Relaxed structures from a DFT study of Ta on Al's site near the interface of amorphous Al2O3 on amorphous InGaZnO4

They can include metastable forms and reference structures, such as a clean host or a free molecule. Learned potentials proposed many of the starting structures, and made any amorphous part.

A periodic cell (Al103Ga40In40O316TaZn40, charge +2), relaxed in HSE06:
540
Lattice="11 11 0 -11 11 0 0 0 25.6374" pbc="T T T"
O -3.434 9.427 0.14
O 7.756 9.378 0.084
Ga -2.644 3.701 0.197
O 0.238 9.978 0.19
O 0.291 20.921 0.191
In 2.609 4.032 0.484
In 2.624 14.926 0.466
O -5.292 7.212 0.635
Zn -7.466 11.636 0.683
Zn 3.354 11.596 0.674
O -4.047 17.447 0.714
O 5.347 8.565 0.833
Zn 6.142 10.458 0.8
Zn -4.276 10.984 0.792
O -2.03 5.295 1.04
In -7.377 7.558 1.024
In -1.608 9.035 0.989
Ga -5.313 5.312 1.058
O 3.952 5.567 1.097
In -0.078 6.11 1.089
O 1.354 7.719 1.05
In 3.48 7.656 1.142
O 1.482 18.807 1.134
In -1.488 20.049 1.109
O 5.734 14.159 1.211
O -5.108 14.259 1.166
O -1.881 15.378 1.216
O 3.834 16.409 1.242
Ga -5.272 16.169 1.284
In 0.198 17.181 1.296
Zn -0.29 14.115 1.423
O -0.173 12.184 1.523
O -1.863 2.669 1.561
Zn 0.037 2.872 1.605
O -7.617 9.872 1.559
O 0.391 0.911 1.724
O 3.173 9.941 1.714
O 2.867 13.217 1.689
O -7.906 13.306 1.659
Zn 1.338 9.639 1.788
Zn -9.499 9.773 1.804
O 0.975 4.489 2.146
O 0.859 15.422 2.269
O -2.29 10.431 2.436
O -5.279 11.32 2.398
O -1.337 7.49 2.471
O 5.67 11.188 2.489
O -1.34 18.297 2.471
O 8.823 10.381 2.587
Ga 5.851 13.019 2.571
Ga -5.055 13.147 2.605
O -4.637 5.542 2.844
Zn -2.595 16.5 2.776
Zn -2.566 5.744 2.895
O -6.723 7.705 3.048
Ga -0.767 11.287 2.985
O 4.263 7.69 3.14
Ga 10.353 11.254 3.092
O -4.656 16.499 3.065
O 0.325 9.752 3.434
O -3.452 12.895 3.428
O 0.384 20.647 3.445
Zn -2.135 2.819 3.453
In -6.781 9.872 3.491
Ga -8.119 13.044 3.455
Ga 2.816 13.036 3.51
In 4.179 9.884 3.582
O 1.061 17.678 3.638
O 1.085 6.73 3.675
O 7.228 12.937 3.756
Ga 1.35 4.88 3.949
Ga -0.269 7.957 3.903
O -6.299 13.63 3.911
O 4.611 13.611 3.878
Ga -0.297 18.894 3.935
Zn 4.992 15.621 3.96
Ga 1.343 15.838 4.018
In -3.66 10.839 4.079
O -8.157 11.35 4.102
O -1.701 4.502 4.24
In 7.361 10.851 4.206
O 2.839 11.384 4.249
Zn -5.997 15.669 4.221
Zn 2.872 18.102 4.231
Zn 2.874 7.107 4.35
In -5.012 7.292 4.258
O -1.75 15.59 4.292
O 1.651 3.023 4.369
In 6.013 7.347 4.367
O -5.022 9.351 4.421
Zn -2.13 13.742 4.419
O -0.86 1.429 4.481
O 5.952 9.386 4.543
O -0.738 12.299 4.487
O 1.665 14.015 4.532
O 3.195 5.167 4.604
O 3.216 16.176 4.564
O -3.131 6.849 4.969
Zn -9.449 10.139 5.006
Zn 1.496 10.19 5.017
O -8.057 8.816 5.107
O 2.884 8.843 5.173
O -3.158 17.993 5.203
O -2.348 10.046 5.508
O 6.151 15.155 5.518
Zn 0.07 3.004 5.643
O 8.736 10.099 5.6
Ga 5.61 13.381 5.555
O -4.779 15.089 5.63
O -0.404 8.143 5.692
Ga -5.452 13.377 5.658
O -0.374 19.11 5.714
O -4.446 11.905 5.822
In -2.767 4.948 5.935
O 0.814 4.954 5.857
Zn 0.153 14.038 5.881
O 0.868 15.968 5.927
O 6.528 11.889 5.963
In -2.737 16.117 6.034
O -5.945 6.838 6.12
O 4.977 6.806 6.158
In 2.696 4.079 6.433
In -1.229 11.484 6.425
In 2.779 15.072 6.417
In -2.4 8.184 6.507
In 9.765 11.595 6.515
O -1.663 13.651 6.532
O -7.013 13.306 6.612
O 4.042 13.325 6.619
Zn 0.252 6.592 6.709
O -10.154 10.763 6.726
In -2.303 19.286 6.693
O 0.811 10.765 6.771
Zn 0.311 17.599 6.769
In -7.113 8.322 6.909
O -1.355 2.656 6.99
In 3.847 8.329 6.957
Zn -8.396 11.944 7.143
O 1.39 2.588 7.208
Zn 2.665 11.949 7.156
O -1.63 6.319 7.336
O -6.816 10.414 7.259
O 4.138 10.415 7.328
Zn -5.367 5.424 7.397
O 1.385 13.615 7.357
O -1.539 17.345 7.442
Zn -5.381 16.447 7.482
O 1.692 7.721 7.64
In -4.602 10.829 7.594
O 1.76 18.738 7.612
In 6.365 10.838 7.706
O -3.592 4.468 7.784
O -3.924 8.841 7.798
O 7.061 8.849 7.899
O -3.573 15.543 7.859
Ga 0.837 20.34 7.936
O 3.974 4.489 8.005
Ga 0.816 9.341 7.979
O 4 15.506 8.031
O -2.513 11.49 8.095
O 8.437 11.454 8.188
In -2.913 13.603 8.388
In 8.06 13.591 8.515
O -4.925 12.918 8.556
O 6.061 12.906 8.649
Ga -6.623 13.724 8.581
Ga 4.39 13.732 8.598
O -0.859 20.053 8.622
O -0.864 9.116 8.718
In 0.215 3.062 8.864
Zn -2.46 5.557 8.999
O 4.18 8.345 9.047
O -6.788 8.359 9.014
Ga -7.089 10.256 9.147
O -7.686 12.176 9.101
O 3.302 12.201 9.143
In 0.388 14.066 9.139
Zn -2.376 16.529 9.062
Ga 3.88 10.243 9.213
O 5.881 6.144 9.349
O -5.068 6.152 9.282
O -9.004 9.799 9.349
O 1.978 9.789 9.393
O -0.034 1.104 9.535
O -1.523 14.746 9.522
O -1.585 3.825 9.636
Zn 2.257 7.599 9.602
In -4.69 8.18 9.644
Zn 2.3 18.636 9.582
In 6.273 8.165 9.701
O -5.275 10.422 9.732
O -0.006 12.112 9.656
O 5.668 10.424 9.835
O 1.67 3.916 10.04
In -1.625 10.921 9.953
In 9.353 10.973 10.033
O 1.869 14.988 10.111
Ga -0.983 18.916 10.144
O -2.662 7.089 10.233
Ga -1.006 7.941 10.21
Zn -9.338 11.521 10.163
Zn 1.694 11.489 10.249
O -2.632 18.052 10.258
Ga 4.697 5.29 10.438
O 0.491 6.951 10.431
O -6.488 14.43 10.387
O 4.599 14.453 10.415
Ga 4.745 16.319 10.389
O 0.534 17.954 10.398
Zn -4.853 12.251 10.505
O -2.911 12.494 10.543
Zn 6.121 12.288 10.573
O 8.069 12.544 10.608
O 3.214 6.431 10.8
O 3.255 17.455 10.782
Ga 2.855 3.031 11.217
Ga 2.995 14.034 11.307
O -1.232 20.387 11.298
O -1.253 9.414 11.36
In 1.202 5.354 11.641
In 1.325 16.412 11.644
O -8.819 12.418 11.734
In -1.816 2.87 11.759
O 2.203 12.464 11.777
In -1.853 13.781 11.756
O -5.082 8.522 11.943
O 5.889 8.489 11.949
O -7.605 9.37 11.877
O 3.379 9.371 11.877
O -5.52 5.968 12.043
Zn -3.425 6.297 11.983
Ga 4.22 7.524 12.011
Ga -6.74 7.552 11.998
Zn -3.441 17.262 11.982
O 5.448 5.937 12.08
O -0.072 14.717 12.099
O -5.708 12.225 12.214
O -0.061 3.725 12.265
O 5.22 12.252 12.255
O -2.883 4.539 12.415
Zn -5.997 10.35 12.422
Zn 4.988 10.352 12.412
O -2.867 15.499 12.398
O 2.851 4.271 12.534
O 2.898 15.288 12.603
O -0.873 1.095 12.776
O -0.838 12.143 12.861
Ga 0.946 1.255 13.08
Ga 0.985 12.304 13.136
Ga -1.196 19.924 13.093
O -2.686 7.765 13.231
Ga -1.197 8.955 13.16
O -2.7 18.753 13.205
Ga -8.713 9.103 13.345
Ga 2.288 9.112 13.362
O 0.549 19.243 13.415
Zn 4.36 4.89 13.47
O 3.26 7.354 13.538
O 0.55 8.285 13.465
Zn 4.414 15.963 13.474
O 3.284 18.337 13.517
O 0.599 16.578 13.65
O 0.613 5.621 13.689
Ga -5.045 13.031 13.689
Ga 5.943 13.053 13.704
Ga -4.295 8.445 13.777
Ga 6.69 8.435 13.758
O -3.187 13.183 13.786
O 7.794 13.188 13.776
O -9.495 10.725 13.931
O 1.558 10.77 13.94
Al -0.019 14.976 13.857
O -5.108 14.829 14.027
O 5.895 14.85 14.049
Al 0.063 4.002 14.055
Al -3.234 4.069 14.076
O -4.748 10.192 14.076
O 6.246 10.184 14.059
Al -3.233 15.054 14.069
O 1.013 2.54 14.337
O 1.021 13.656 14.351
O 9.494 9.929 14.576
Al 0.656 6.992 14.7
O -1.5 9.927 14.665
Al 0.656 17.954 14.654
O -1.547 3.814 14.85
In -1.693 12.043 14.834
In 9.302 12.061 14.785
O -1.51 14.86 14.833
O -3.522 16.562 15.048
O -3.512 5.585 15.056
O -7.897 9.217 15.111
O 3.136 9.234 15.121
O -5.247 7.612 15.221
O 5.758 7.599 15.218
Al -7.338 7.503 15.334
Al 3.659 7.505 15.342
O 4.14 5.692 15.361
O -5.676 12.445 15.366
O 5.322 12.448 15.375
O 4.159 16.703 15.38
O -0.795 18.212 15.591
O -0.777 7.236 15.674
Al -9.071 10.409 15.674
Al 1.982 10.446 15.672
Al -4.816 10.926 15.676
Al 6.184 10.925 15.659
O 1.989 17.75 15.736
O 3.081 3.391 15.834
Al -5.143 5.678 15.85
O 1.995 6.773 15.784
Al -5.161 16.669 15.831
O 3.083 14.409 15.867
Al -1.167 19.95 16.019
Al 1.411 2.513 16.086
O 0.682 4.255 16.138
Al 2.464 5.037 16.093
Al -2.348 6.488 16.081
Al 1.405 13.545 16.118
Al 2.503 16.058 16.128
Al -2.349 17.47 16.063
Al -1.154 8.969 16.156
O -3.184 11.302 16.235
O 7.821 11.298 16.215
O -8.777 11.977 16.307
O 2.257 12.018 16.307
O -0.47 1.86 16.447
O -2.814 8.235 16.375
O 8.207 8.231 16.363
O 0.509 9.664 16.363
O -0.453 12.879 16.428
Al -6.404 13.742 16.413
Al 4.61 13.758 16.421
O 0.711 15.268 16.432
O 0.451 20.627 16.394
Al -1.163 3.562 16.666
Al -1.132 14.579 16.68
O 5.545 9.746 16.788
O -5.459 9.753 16.804
O -5.249 15.081 16.788
O 5.767 15.086 16.79
Al -4.49 8.208 16.934
Al 6.524 8.211 16.91
O -2.067 5.12 17.205
O -2.907 13.79 17.203
O 8.086 13.776 17.246
O -2.054 16.128 17.205
O -7.018 7.673 17.281
O 3.98 7.663 17.299
O -4.341 6.381 17.377
O -4.325 17.377 17.354
Al -3.698 4.286 17.63
Al -3.692 15.297 17.596
O -8.292 10.13 17.681
O 2.75 10.172 17.691
Al -6.809 9.317 17.834
Al 4.209 9.31 17.842
Al 7.904 12.122 17.774
Al -3.098 12.151 17.774
O 2.552 5.194 17.86
O -6.74 12.878 17.903
O 4.318 12.916 17.928
O 2.61 16.231 17.885
O 1.539 2.553 18.065
Al 1.009 9.575 18.062
Al -8.399 12.008 18.139
Al 2.657 12.05 18.14
O 1.541 13.523 18.113
Al 0.974 20.542 18.109
Al 2.729 6.867 18.307
O -0.837 9.066 18.448
Al 2.789 17.885 18.352
O -0.677 3.489 18.498
O 1.374 7.944 18.546
Al 1.151 15.313 18.487
Al -0.115 1.772 18.64
Al 1.167 4.287 18.605
O -0.72 14.468 18.553
O 1.394 18.908 18.588
O -0.791 20.058 18.62
O -4.252 8.479 18.718
O 6.75 8.486 18.692
O -4.514 11.54 18.656
O 6.498 11.505 18.677
O -1.666 11.796 18.74
O 9.329 11.782 18.748
Al -0.097 12.777 18.702
O -10.133 11.187 18.827
O 0.134 5.722 18.876
O 0.866 11.163 18.854
O 0.116 16.712 18.934
Al -3.774 6.766 19.138
Al -3.787 17.783 19.117
Al -1.527 5.022 19.211
Al -0.295 7.412 19.235
Al -1.533 16.016 19.247
O -3.517 4.716 19.335
O -2.038 6.814 19.312
O -3.544 15.681 19.316
O -2.063 17.791 19.346
Al -0.302 18.404 19.296
Al -5.95 12.439 19.431
Al 5.129 12.479 19.465
O -6.431 9.341 19.609
O 4.562 9.341 19.63
Al -1.508 10.264 19.596
Al 9.485 10.284 19.668
Al 6.405 9.927 19.802
Al -4.608 9.956 19.774
O 3.436 6.743 19.932
O -7.657 11.79 19.884
O 3.375 11.864 19.878
O 3.576 17.722 19.925
O 1.918 4.231 20.318
O 5.913 6.369 20.271
O 1.936 15.231 20.255
O 0.455 1.903 20.443
O -4.982 6.372 20.385
O -5.175 13.817 20.386
O 6.014 13.773 20.429
O -2.987 10.158 20.48
O 8.003 10.158 20.526
O 0.454 12.869 20.49
Al -6.101 7.749 20.715
Al 4.843 7.761 20.68
Al 0.979 11.142 20.72
Al -10.037 11.191 20.717
Al -4.915 15.617 20.655
O -8.998 9.714 20.821
Al 6.2 15.603 20.785
O -1.225 4.686 20.94
O 2.111 9.715 20.861
O -5.403 11.329 20.891
O 5.59 11.311 20.93
O 0.127 7.458 20.956
Al -7.292 10.335 20.974
O -0.539 10.28 21.022
Al 3.77 10.472 20.95
O -1.261 15.717 21.025
Al 3.035 16.424 20.986
O 0.091 18.433 21.019
Al 2.935 5.487 21.057
O -0.569 21.389 21.099
Al 1.302 3.006 21.442
O 6.245 8.728 21.398
O -4.778 8.777 21.433
Al 1.385 13.996 21.396
O 4.428 15.493 21.639
Al 1.677 8.122 21.746
Al -4.538 12.696 21.678
Al 6.675 12.655 21.722
Al 1.634 19.151 21.746
O 4.38 4.666 21.757
Al 0.055 5.771 21.784
Al 0.208 16.723 21.782
O -7.332 8.382 21.937
O 3.672 8.131 22.018
O 1.972 17.334 22.043
O 1.815 6.273 22.15
Al -3.377 9.549 22.083
O -2.85 13.171 22.143
O -3.881 15.76 22.12
Al 7.609 9.575 22.157
O 8.28 13.36 22.2
Al -2.296 14.909 22.173
O -3.823 4.793 22.332
Al -2.11 4.167 22.408
O 2.727 13.351 22.412
O -9.984 11.429 22.535
O 0.975 11.365 22.531
O -8.312 13.433 22.452
O 0.488 3.991 22.612
O 0.672 15.038 22.566
Al -0.393 10.146 22.806
O -7.135 10.935 22.756
O 3.818 10.864 22.788
O -1.929 9.007 22.923
Al 4.167 14.235 22.867
Al -6.885 14.33 22.902
Al -0.396 21.244 22.874
O 7.201 11.187 22.997
O -1.903 20.057 22.993
O -1.194 5.944 23.051
O -3.927 11.022 23.088
O 5.529 13.08 23.084
O -5.457 13.269 23.086
O 0.766 8.792 23.236
Al 2.417 11.822 23.294
Al -8.532 11.855 23.298
O -0.564 17.042 23.327
O 0.722 19.813 23.278
O -5.947 6.517 23.54
Al -6.858 7.963 23.568
Al 4.223 8.203 23.648
Al 5.417 11.106 23.602
Al -4.365 16.67 23.551
Al -4.445 5.732 23.705
Al -1.718 7.427 23.733
Al -5.655 10.863 23.725
Al -2.629 12.21 23.682
Al -1.445 18.464 23.712
Al 8.527 12.509 23.773
O -1.768 14.884 23.865
O -3.161 17.943 23.891
O 5.324 6.802 24.032
O 5.611 9.315 23.989
O -1.116 11.401 24.045
O -1.648 3.612 24.159
O -3.414 7.13 24.152
O -5.646 9.158 24.223
O 9.978 11.52 24.15
Al 0.008 15.291 24.157
Al 0.117 3.915 24.297
O 4.097 14.393 24.632
O -6.969 14.424 24.665
O -4.416 15.363 24.746
O 2.842 19.065 24.716
O 2.89 8.271 24.773
Al 1.048 8.448 24.973
O -8.847 11.56 24.963
O 1.986 11.767 24.961
Al -5.285 13.664 24.977
Al 1.077 19.41 25.015
O -4.369 4.643 25.139
Al -4.463 8.18 25.112
O -3.393 12.959 25.115
O 7.469 13.118 25.051
Al 5.72 13.594 25.111
O 1.027 5.133 25.186
O -0.736 7.675 25.192
O -5.743 11.822 25.247
O 0.156 13.723 25.155
O 0.586 2.567 25.323
Ta 6.614 7.934 25.256
O 5.141 11.753 25.284
O 1.086 16.133 25.321
O -0.7 18.633 25.348
Al 0.212 11.897 25.359
Ga -2.766 14.741 25.401
Al 0.412 0.752 25.455
